First-principles data

| crystal | theory | threshold voltage [V] | channel charge [10¹²/cm²] |
|---|---|---|---|
| TiC-gated stack of 3-nm-thick HfO2 on 0.7-nm-thick SiO2 with 2 O at the second atomic plane and with 3 of the O-plane sites and 4 of the contact-plane sites left empty | drift-diffusion with the PBEsol/HSE06 barrier | 0.487 | 2.36 |